Computed values

Crystal & Symmetry & System & Theory & Remark & Result \\
\hline
monoclinic HfO2 & P21/c & interstitial Co, charge +2, spin 1/2, about Ci symmetry, nucleus: O with 1 Co at 1.87 Å and 3 Hf at 2.14 to 2.19 Å, 1.87 Å from the atom with the most spin, mean of 2 alike & r2SCAN on HSE06 geometries & - & ¹⁷O nuclear quadrupole coupling e²Qq/h -3.77 MHz; N↑ − N↓ in the atom's Voronoi cell -0.009 electrons \\
diamond (carbon) & - & substitutional Sr atom, charge state -1, 1 unpaired electron, free-carrier scattering neglected, defect concentration 1 × 10²⁰ cm⁻³ & r2SCAN + T-matrix and Boltzmann transport & this method missed its lab check on dopants that give free carriers; leaves out scattering by the defect's spin or reorientation; its structure depends on the supercell's size & mean phonon-defect scattering rate τ⁻¹ at a frequency of 4 THz 920 ns⁻¹; mean phonon-defect scattering rate τ⁻¹ at a frequency of 6 THz 110 ns⁻¹; mean phonon-defect scattering rate τ⁻¹ at a frequency of 8 THz 42 ns⁻¹; mean phonon-defect scattering rate τ⁻¹ at a frequency of 12 THz 85 ns⁻¹; mean phonon-defect scattering rate τ⁻¹ at a frequency of 16 THz 160 ns⁻¹; mean phonon-defect scattering rate τ⁻¹ at a frequency of 24 THz 150 ns⁻¹ \\
AlN(10-10), with one NH2 on each top Al and one H on each top N, after replacing 4.3 NH2 per nm² by Cl & - & periodic surface cell, 0.93 nm² in area & HSE06//r2SCAN+rVV10 & - & shift of the vacuum level from the unmodified surface, relative to the potential deep in the slab 0.65 eV \\
baddeleyite (zirconia) & - & H-F pair (H_i–F_O), most stable configuration of each charge state & HSE06 & the pair may not be bound; not checked against measurements & lowest diagonal component of the elastic dipole tensor in its principal axes, for charge state +2 and a Fermi level at the valence band edge (positive if it swells the crystal) -3.8 eV; elastic dipole tensor, middle principal component, q = +2, E_F at VBM, positive if the defect expands the lattice 4.4 eV; highest elastic dipole principal value for the defect with charge +2, Fermi level at the top of the valence band (expansion positive) 8.9 eV \\
cubic copper & Fm-3m, no. 225 & substitutional-interstitial Zr-N pair (Zr on the Cu site), separated by 1.99 Å, 4 host atoms adjacent to both, 5 Cu around N, 108-site supercell & r²SCAN & - & excess relaxation volume of the pair over the two separated defects combined 0.9 Å3; maximum host-atom displacement 0.18 angstrom; Bader charge on Zr 1.64 e; closest Zr-Cu contact 2.60 angstrom; displacement of Zr from the ideal lattice site 0.13 angstrom; Bader charge on N -1.34 e \\
clean Si(100)-p(2×2) with buckled dimers & - & I atom (bonded to Si; one of 3 alike) of intact adsorbed SiI4, surface coverage 0.85 nm⁻² & r2SCAN+rVV10 & at best metastable, as a reacted form is lower & I-Si bond distance 2.44 angstrom; vertical distance above the highest heavy atom of the adsorbate-free surface 2.4 angstrom \\
dissociative electron ionisation of an isolated TaO2Cl molecule giving neutral TaOCl, O⁺ and 2 outgoing electrons & - & - & PBE0-D3(BJ)//ωB97X-D3(BJ) & not checked against measurements; a ground state's spin is unsure; lacks the spin-orbit correction & thermochemical onset at 0 K 20.67 eV \\
cleavage of the Si–N bond of the silicon nitride cluster model Si(OH)3-NH2 by H3PO4 in aqueous solution & - & 1 further explicit water, etchant at 1 mol/L, associative path & ωB97M-V/SMD//B3LYP-D4 & this method missed its lab check; ωB97M-V's Si-N barriers are far below those from measured etch rates & contribution of the gas-phase electronic energy to Δ‡G at T = 25 °C 55.4 kJ mol⁻¹; continuum solvation component of the Gibbs free energy barrier at 25 °C -12.3 kJ mol⁻¹; ΔZPE‡ at 25 °C -13.7 kJ mol⁻¹; thermal enthalpy correction to ΔG‡ (excluding ZPE) at 25 °C 2.7 kJ mol⁻¹; entropic contribution (−TΔS‡) to the Gibbs free energy of activation at 25 °C -6.3 kJ mol⁻¹ \\
amorphous In-Ga-Zn oxide (In:Ga:Zn = 3:1:1) & - & O atom (bonded to 3 In and 1 Zn; 3.87 Å from the defect) at an O vacancy holding two H (charge +2; as one H on metal and a hydroxyl; the missing O was bonded to 1 In and 3 Zn; nearest metals In at 2.0 Å, Zn at 2.1 Å, Zn at 2.3 Å, Zn at 2.8 Å and Zn at 3.1 Å) & LAK on r2SCAN geometries & such values missed their lab check; a learned potential made the glass & ¹⁷O quadrupolar coupling constant C_Q -2.90 MHz \\
N vacancy near the interface of Al0.25Ga0.75N strained in-plane to the GaN(0001) lattice & - & 1.6 Å into GaN from interface 1, Ga-face GaN (0001) / Al0.25Ga0.75N, 4-fold Ga coordination & HISS & one site in one model; a metastable level in HSE06; the same calculation in HSE06 missed its lab check & E(+3/+2) − E_V, with E_V of GaN 0.92 eV; E(+2/+1) − E_V, with E_V of GaN 0.86 eV \\
α-cristobalite SiO2(101) slab with single (Q3) silanols at a coverage of 4.9 nm⁻² & - & surface O atom (bonded to H, and to Al of the adsorbate; accepting an H bond from O; 1.1 Å above the adsorbate-free surface's top heavy atom) beside reacted AlCl (turned into AlClHO (with OH from the slab, on O and Si)), surface coverage 0.61 nm⁻² & PBEsol ΔSCF on r2SCAN+rVV10 geometries & its lab check passed, but had no case like this; other products may be lower & E_B(O 1s) (adsorbate-free surface E_vac = 0, calibrated to one experimental line) 537.92 eV; ΔBE(O 1s) vs. the substrate peak -0.02 eV \\
a Si dangling bond (backed by two Si and one O) near the interface of Al2O3/SiO2 on Si(001) & - & 0.6 Å into the Si from interface 1, the upper (001) face of Si against SiO2 & r²SCAN & one site in one model; one charge is only metastable; the same calculation in HSE06 failed its lab check & thermodynamic charge-state transition energy (+1/0) from the top of the silicon valence band -0.08 eV; thermodynamic charge-state transition energy (0/-1) from the top of the silicon valence band 0.87 eV \\